I213 Hg3S2Cl2(100) on F-43m ScNiBi(100); r2SCAN+rVV10 with HSE06 band edges; valence band offset (Hg3S2Cl2 relative to ScNiBi): -3.07 eV; conduction band offset (Hg3S2Cl2 relative to ScNiBi): -0.20 eV
P-3m1 ZrSe2 (0001) on Fm-3m GeTe (111); r2SCAN+rVV10 with HSE06 band edges; valence band offset (ZrSe2 relative to GeTe): -0.59 eV; conduction band offset (ZrSe2 relative to GeTe): -0.02 eV